Hg4K7Te4Tl (P-43m) by r²SCAN+rVV10 -> bulk modulus 20 GPa
O13Ta2V4 (C2/m) by r2SCAN -> bulk modulus 151 GPa
CsGaPo2 (C2/c) by r2SCAN -> bulk modulus 16 GPa
InO6W2 (Ima2) by r2SCAN -> bulk modulus 105 GPa
B2CaHg3Pt6 (P6/mmm) by r2SCAN -> bulk modulus 137 GPa
Ga2IrZr6 (P-62m) by r2SCAN -> bulk modulus 116 GPa
Ba3SbBO3 (P63/mmc) by r²SCAN+rVV10 -> bulk modulus 50 GPa
NaTl5Ag4S10 (I-4) by r²SCAN+rVV10 -> bulk modulus 52 GPa